DFT results

1. RhBi/InAlAs2(001): r2SCAN with HSE06 band edges (remark: this method failed its lab check) electron Schottky barrier 0.64 eV, hole Schottky barrier 0.72 eV
2. SiO2(amorphous)/HfO2(largely crystalline) with a layer of 75% Sr–25% Ge mixed oxide: r²SCAN (remark: a learned potential made the glass) threshold voltage shift -0.923 V, thickness added by the inserted layer 2.516 angstrom, energy per cation with respect to the bulk crystalline oxide -0.871 eV